When Pt2SiGe3 [P3m1] (in the unit cell of Sn2SiGe3) is calculated with GGA-PBEsol (remark: doubtful: a control may not isolate what it is meant to, or may not be quite as described), the lowest optical phonon frequency at Γ (imaginary shown as negative) is 18.15 1/cm.
When YB6 (yttrium hexaboride) [Pm-3m] is calculated with DFT-LDA, the lowest optical phonon frequency at Γ (imaginary shown as negative) is 112.4 1/cm.
We ran r2SCAN meta-GGA on HgCd4STe4 [R3m] (biaxially strained by +0.8% in the (0001) plane) and found that its lowest optical phonon frequency at Γ (imaginary shown as negative) is 17.81 1/cm.
We ran PET-MAD-S 1.6 (machine-learned potential) on Mg3CuZn2 [P4/mmm] (remark: doubtful: it relaxed to a cell whose proportions differ from the given one's by over 8%) and found that its lowest optical phonon frequency at Γ (imaginary shown as negative) is 94.84 1/cm.
We ran r2SCAN meta-GGA on Ba2SrWO6 [C2/m] and found that its lowest optical phonon frequency at Γ (imaginary shown as negative) is 60.05 1/cm, its mean clamped-ion dielectric constant is 4.103 and its n_avg (long-wavelength limit, mean over directions) is 2.026.
We ran HISS on Ca4ZnO5 [I4] (+5.4% shear, axes [001] and [110]) and found that its lowest optical phonon frequency at Γ (imaginary shown as negative) is 98.58 1/cm.
When BaSr2Ca3 [P4/mmm] is calculated with GGA-PBEsol, the lowest optical phonon frequency at Γ (imaginary shown as negative) is 52.99 1/cm.
We ran PET-OMat-S (machine-learned potential) on Mn2B2Si [Cmmm] (-2.4% biaxial strain in the (001) plane, other dimensions held) and found that its lowest optical phonon frequency at Γ (imaginary shown as negative) is 226.0 1/cm.
When TaNb4Mo [Cmmm] (uniaxially strained by +2% along [100], zero transverse strain) is calculated with r2SCAN meta-GGA, the lowest optical phonon frequency at Γ (imaginary shown as negative) is 111.6 1/cm.
We ran r2SCAN meta-GGA on GaAl2P3 [Imm2] (external pressure of 2 GPa) and found that its lowest optical phonon frequency at Γ (imaginary shown as negative) is 123.3 1/cm, its average lattice thermal conductivity at room temperature is 48.32 W/m·K and its average lattice thermal conductivity of the isotopically pure crystal at room temperature is 49.59 W/m·K.
We ran r2SCAN meta-GGA on PbBiVO5 [P-1] (-1.5% uniaxial strain along [001], other dimensions held) and found that its lowest optical phonon frequency at Γ (imaginary shown as negative) is 46.57 1/cm, its mean clamped-ion dielectric constant is 4.913 and its n_avg (long-wavelength limit, mean over directions) is 2.217.
When CuHgGaTe3 [Cm] is calculated with PET-OMAD-S (machine-learned potential), the lowest optical phonon frequency at Γ (imaginary shown as negative) is 25.95 1/cm, the average lattice thermal conductivity at room temperature is 1.888 W/m·K and the average lattice thermal conductivity of the isotopically pure crystal at room temperature is 1.897 W/m·K.
We ran HSE06 hybrid DFT on SnGeSi6 [Pmm2] (+1.5% shear, axes [010] and [001]) and found that its lowest optical phonon frequency at Γ (imaginary shown as negative) is 78.13 1/cm.
When VWSe2Te2 [P3m1] is calculated with r²SCAN+rVV10, the lowest optical phonon frequency at Γ (imaginary shown as negative) is 22.48 1/cm.
We ran MACE-MPA-0 (machine-learned potential) on TiMnIrNi [Pmmm] (remark: not the ground state) and found that its lowest optical phonon frequency at Γ (imaginary shown as negative) is 144.3 1/cm.
When tetragonal SRO [I4/mcm] is calculated with r2SCAN meta-GGA, the lowest optical phonon frequency at Γ (imaginary shown as negative) is -86.85 1/cm.
We ran GGA-PBEsol on LaY2NC2 [P-3m1] (+2% biaxial strain in the (0001) plane, other dimensions held) and found that its lowest optical phonon frequency at Γ (imaginary shown as negative) is 101.5 1/cm.
We ran GGA-PBEsol on Rb2HgGeSe4 [I-42m] (biaxially strained by -1.5% in the (100) plane) and found that its lowest optical phonon frequency at Γ (imaginary shown as negative) is 32.90 1/cm, its mean clamped-ion dielectric constant is 6.261 and its n_avg (long-wavelength limit, mean over directions) is 2.502.
We ran CHGNet 0.3.0 (machine-learned potential) on ReO3-type tungsten trioxide (+4.5% shear, axes [001] and [110]) and found that its lowest optical phonon frequency at Γ (imaginary shown as negative) is -177.8 1/cm.
We ran GAM on Pb3SnTe4 [C2/m] and found that its lowest optical phonon frequency at Γ (imaginary shown as negative) is -58.20 1/cm.
When ZnRhF6 [R-3] is calculated with CHGNet 0.3.0 (machine-learned potential), the lowest optical phonon frequency at Γ (imaginary shown as negative) is 122.5 1/cm.
When Mo3Rh2Co [P-6m2] is calculated with MACE-MPA-0 (machine-learned potential), the lowest optical phonon frequency at Γ (imaginary shown as negative) is 64.53 1/cm.
When InB3As2Sb2 [P-4m2] is calculated with GGA-PBEsol, the lowest optical phonon frequency at Γ (imaginary shown as negative) is 49.88 1/cm.
In experiments on Ca2GeO4 (cunyite, Pnma), the thermal conductivity is 0.03 W/(cm K) (298 K, Cr4+-doped laser crystal). When Ca2GeO4 (calcium orthogermanate) [Fddd] is calculated with r2SCAN meta-GGA, the lowest optical phonon frequency at Γ (imaginary shown as negative) is 98.82 1/cm, the average lattice thermal conductivity at room temperature is 7.388 W/m·K and the average lattice thermal conductivity of the isotopically pure crystal at room temperature is 7.457 W/m·K.
When Al2P [P-3m1] is calculated with DFT-LDA, the lowest optical phonon frequency at Γ (imaginary shown as negative) is 114.1 1/cm.
When TiGeO4 [I-4m2] (under biaxial strain of -3.6% in the (110) plane, other dimensions fixed) is calculated with GGA-PBEsol, the lowest optical phonon frequency at Γ (imaginary shown as negative) is 183.3 1/cm, the mean clamped-ion dielectric constant is 5.205 and the n_avg (long-wavelength limit, mean over directions) is 2.281.
We ran AM05 on Rb2GeF2Cl4 [C2/m] and found that its lowest optical phonon frequency at Γ (imaginary shown as negative) is -38.32 1/cm.
When MnRhTe [F-43m] is calculated with GGA-PBEsol, the lowest optical phonon frequency at Γ (imaginary shown as negative) is 169.1 1/cm.
We ran HSE06 hybrid DFT on Ta2RhCo [P4/mmm] and found that its lowest optical phonon frequency at Γ (imaginary shown as negative) is 104.5 1/cm.
When Ga4NP2Sb [P3m1] (-1% uniaxial strain along [1-100]) is calculated with MACE-MPA-0 (machine-learned potential), the lowest optical phonon frequency at Γ (imaginary shown as negative) is 40.98 1/cm.
When LiGeP [R3m] is calculated with BEEF-vdW, the lowest optical phonon frequency at Γ (imaginary shown as negative) is 32.91 1/cm.
When SiGe [R-3m] (biaxially strained by +2% in the (11-20) plane) is calculated with GGA-PBEsol, the lowest optical phonon frequency at Γ (imaginary shown as negative) is 55.54 1/cm.